We ran ωB97M-V//PBE0-D3(BJ) on the gas-phase reaction [Ca(OH)2]2 → 2 Ca(OH)2 (remark: not checked against measurements) and found that its reaction enthalpy for dissociation at 298 K is 254.3 kJ/mol, its ΔG (298 K, 1 bar) is 208 kJ/mol, its ΔG (500 K, 1 bar) is 178 kJ/mol and its ΔG (700 K, 1 bar) is 148 kJ/mol.
We ran RPBE//PBE0-D3(BJ) on the gas-phase reaction Mo2O4I4 → 2 MoO2I2 (remark: not checked against measurements) and found that its reaction enthalpy for dissociation at 298 K is -20.3 kJ/mol.
When the gas-phase reaction [VI4]2 → 2 VI4 is calculated with r²SCAN-D4//PBE0-D3(BJ) (remark: not checked against measurements; a ground state's spin is unsure; the dimer is a loose pair), the reaction enthalpy for dissociation at 298 K is 15.0 kJ/mol.
When the gas-phase reaction [Cu(NMe2)]2 → 2 Cu(NMe2) is calculated with r²SCAN-D4//PBE0-D3(BJ) (remark: not checked against measurements), the reaction enthalpy for dissociation at 298 K is 244.1 kJ/mol.
When the gas-phase reaction [ZnFCl]2 → 2 ZnFCl is calculated with CCSD(T)//PBE0-D3(BJ) (remark: not checked against measurements), the reaction enthalpy for dissociation at 298 K is 145.3 kJ/mol.
When the gas-phase reaction [Ga(NEt2)3]2 → 2 Ga(NEt2)3 is calculated with ωB97M-V//PBE0-D3(BJ) (remark: not checked against measurements), the reaction enthalpy for dissociation at 298 K is 159.9 kJ/mol, the ΔG (298 K, 1 bar) is 80 kJ/mol, the ΔG (500 K, 1 bar) is 29 kJ/mol and the ΔG (700 K, 1 bar) is -18 kJ/mol.
When the gas-phase reaction [La(NEtMe)3]2 → 2 La(NEtMe)3 is calculated with r²SCAN-D4//PBE0-D3(BJ) (remark: not checked against measurements), the reaction enthalpy for dissociation at 298 K is 190.0 kJ/mol.
We ran r²SCAN-D4//PBE0-D3(BJ) on the gas-phase reaction [In(OEt)]2 → 2 In(OEt) (remark: not checked against measurements) and found that its reaction enthalpy for dissociation at 298 K is 158.0 kJ/mol.
We ran ωB97M-V//PBE0-D3(BJ) on the gas-phase reaction [BeBr2]2 → 2 BeBr2 (remark: not checked against measurements) and found that its reaction enthalpy for dissociation at 298 K is 98.0 kJ/mol, its ΔG (298 K, 1 bar) is 55 kJ/mol, its ΔG (500 K, 1 bar) is 23 kJ/mol and its ΔG (700 K, 1 bar) is -8 kJ/mol.
When the gas-phase reaction [VCl4]2 → 2 VCl4 is calculated with ωB97M-V//PBE0-D3(BJ) (remark: not checked against measurements; spin-contaminated; a ground state's spin is unsure; the dimer is a loose pair), the reaction enthalpy for dissociation at 298 K is 11.4 kJ/mol, the ΔG (298 K, 1 bar) is -33 kJ/mol, the ΔG (500 K, 1 bar) is -68 kJ/mol and the ΔG (700 K, 1 bar) is -104 kJ/mol.
When the gas-phase reaction [Ti(NHMe)4]2 → 2 Ti(NHMe)4 is calculated with ωB97M(2)//PBE0-D3(BJ) (remark: not checked against measurements), the reaction enthalpy for dissociation at 298 K is 130.6 kJ/mol.
We ran PBE0-D3(BJ) on the gas-phase reaction [Hf(NCO)4]2 → 2 Hf(NCO)4 (remark: not checked against measurements) and found that its reaction enthalpy for dissociation at 298 K is 87.8 kJ/mol and its reaction entropy at 298 K and 1 bar is 170 J/(mol K).
When the gas-phase reaction [InI]2 → 2 InI is calculated with CCSD(T)//PBE0-D3(BJ), the reaction enthalpy for dissociation at 298 K is 80.3 kJ/mol.
When the gas-phase reaction [In(OiPr)]2 → 2 In(OiPr) is calculated with r²SCAN-D4//PBE0-D3(BJ) (remark: not checked against measurements), the reaction enthalpy for dissociation at 298 K is 157.6 kJ/mol.
When the gas-phase reaction [ZnH2]2 → 2 ZnH2 is calculated with PBE0-D3(BJ) (remark: not checked against measurements), the reaction enthalpy for dissociation at 298 K is 52.4 kJ/mol and the reaction entropy at 298 K and 1 bar is 113 J/(mol K).
When the gas-phase reaction [Ag(OH)]2 → 2 Ag(OH) is calculated with CCSD(T)//PBE0-D3(BJ) (remark: not checked against measurements), the reaction enthalpy for dissociation at 298 K is 174.4 kJ/mol.
When the gas-phase reaction [B(NH2)3]2 → 2 B(NH2)3 is calculated with ωB97M(2)//PBE0-D3(BJ) (remark: not checked against measurements; the dimer is a loose pair), the reaction enthalpy for dissociation at 298 K is 14.2 kJ/mol.
We ran PBE0-D3(BJ) on the gas-phase reaction [Sb(OSiMe3)3]2 → 2 Sb(OSiMe3)3 (remark: not checked against measurements; the dimer is a loose pair) and found that its reaction enthalpy for dissociation at 298 K is 69.7 kJ/mol and its reaction entropy at 298 K and 1 bar is 242 J/(mol K).
We ran ωB97M-V//PBE0-D3(BJ) on the gas-phase reaction [TaBr5]2 → 2 TaBr5 (remark: not checked against measurements) and found that its reaction enthalpy for dissociation at 298 K is 60.8 kJ/mol, its ΔG (298 K, 1 bar) is 2 kJ/mol, its ΔG (500 K, 1 bar) is -41 kJ/mol and its ΔG (700 K, 1 bar) is -84 kJ/mol.
We ran r²SCAN-D4//PBE0-D3(BJ) on the gas-phase reaction [SnBr4]2 → 2 SnBr4 (remark: the dimer is a loose pair) and found that its reaction enthalpy for dissociation at 298 K is 10.6 kJ/mol.
We ran ωB97M(2)//PBE0-D3(BJ) on the gas-phase reaction Rh2Cl6 → 2 RhCl3 (remark: not checked against measurements; a ground state's spin is unsure) and found that its reaction enthalpy for dissociation at 298 K is 210.8 kJ/mol.
We ran ωB97M(2)//PBE0-D3(BJ) on the gas-phase reaction [Y(SiH3)3]2 → 2 Y(SiH3)3 (remark: not checked against measurements) and found that its reaction enthalpy for dissociation at 298 K is 369.0 kJ/mol.
When the gas-phase reaction [SnMe2]2 → 2 SnMe2 is calculated with ωB97M-V//PBE0-D3(BJ), the reaction enthalpy for dissociation at 298 K is 116.8 kJ/mol, the ΔG (298 K, 1 bar) is 70 kJ/mol, the ΔG (500 K, 1 bar) is 36 kJ/mol and the ΔG (700 K, 1 bar) is 2 kJ/mol.
We ran PBE0-D3(BJ) on the gas-phase reaction [Li(OMe)]2 → 2 Li(OMe) (remark: not checked against measurements) and found that its reaction enthalpy for dissociation at 298 K is 237.8 kJ/mol and its reaction entropy at 298 K and 1 bar is 127 J/(mol K).